First-principles data

BaZnCO3F2 [P6_3/m], +1.5% biaxial strain in the (10-10) plane by DFT-PBEsol => average electron effective mass 0.53 m0
GST124, two-dimensional (2D) nanosheet, +1% uniaxial strain along a shortest lattice vector by DFT-HSE06 (remark: doubtful: the step to a band edge, which was taken from another method's bands, may not hold here) => ionization energy 4.74 eV
wolframite-type ScTaO4 [P2/c] by GW (G0W0 from PBE) => computed band-gap energy 5.71 eV
ScInN2 [R-3m], -1% biaxial strain in the (0001) plane by DFT-HSE06 => computed band-gap energy 2.08 eV
AuAg4In3 [P-6m2] by PET-OMat-S (machine-learned potential) => volume 21.1 Å³/atom
rhombohedral antimony triiodide [R-3], +3% biaxial strain in the (0001) plane by PBE+D3(BJ) => energy difference ΔE with respect to the unstrained lattice 6.107 meV/atom, mean in-plane normal stress in the tension-positive convention 0.777 GPa
Ga3AlAs4 [Cm] by HSE06@PBE => computed band-gap energy 1.40 eV; vs measured: Ga0.75Al0.25As (alloy, F-43m): band gap = 1.81 eV (film, 300 K, direct, reflectivity)
V2Al5 [P4/mbm], +1% uniaxial strain along [100] by DFT-PBEsol => volume 15.6 Å³/atom
Ca2H2ClBr [P4mm], -1% biaxial strain in the (001) plane by r2SCAN+D3(BJ) => volume 17.6 Å³/atom
CoSbO4 [I-4m2], -0.8% biaxial strain in the (100) plane by DFT-PBE => electronic DOS in a window of about ±0.2 eV centered on the Fermi energy 0.360 states/eV per atom, electron spin polarization in an energy window around E_F -52.03 %, energy difference ΔE with respect to the unstrained lattice 1.810 meV/atom, mean in-plane normal stress in the tension-positive convention -2.719 GPa
Mg3Al2O6 [R3m], -0.8% biaxial strain in the (0001) plane by PBE+D3 => computed band-gap energy 3.65 eV
NaLiS2 [P6_3/mmc] by WC (remark: without LO-TO splitting) => ω_max(Γ) 464 cm-1
Zr2N2S [P-3m1], -2.4% biaxial strain in the (11-20) plane by DFT-PBEsol => frequency of the lowest Γ-point optical mode (negative values denote imaginary frequencies) 165.0 cm-1
Cd3ZnS4 [P-43m], at 1.5 GPa by PBEsol0 => computed smallest direct gap 2.926 eV
AlCu [P-6m2] by DFT (LDA) => electronic DOS in a window of about ±0.2 eV centered on the Fermi energy 0.225 states/eV per atom, mean magnitude of the group velocity on the Fermi surface 8.205 10⁵ m/s
titanium dioxide [Pnma] by DFT-PBEsol => frequency of the lowest Γ-point optical mode (negative values denote imaginary frequencies) 27.87 cm-1, direction-averaged optical dielectric constant 4.350, n_∞ (orientational average) 2.086; vs measured: TiO2 (phase not stated): refractive index = 2.7 (in the visible); TiO2 (rutile, P42/mnm): electronic permittivity = 7.37 (weighted mean over directions)